amorphous AlF<sub>3</sub>, reaction Al* + F* + SiCl4(g) → AlCl* + SiFCl3(g) at a top Al atom (originally bonded to 5 F), 1.39 nm² cell by r²SCAN+rVV10 (remark: not checked against measurements; one site of one small amorphous model) → reaction energy of the ligand's uptake -0.22 eV
fluorinated α-Al<sub>2</sub>O<sub>3</sub>(0001) with 15.3×10¹⁴ F/cm², reaction Al(acac)2* + F* + Hacac(g) → Al(acac)3* + HF(g) at a top Al atom (originally bonded to 3 O and 3 F), 1.37 nm² cell by r²SCAN+rVV10 (remark: not checked against measurements; a state may be metastable) → reaction energy of the ligand's uptake 0.73 eV
chlorinated monoclinic HfO2(-111), with 9.2 Cl per nm², reaction Hf(Me2amd)* + Cl* + H(Me2amd)(g) → Hf(Me2amd)2* + HCl(g) (Me2amd = N,N'-dimethylacetamidinate) at a top Hf atom (originally bonded to 4 O and 3 Cl), 1.31 nm² cell by rev-vdW-DF2//r²SCAN+rVV10 (remark: not checked against measurements; includes the strain of a crowded layer; may include a rearrangement of the surface) → reaction energy of the ligand's uptake 0.33 eV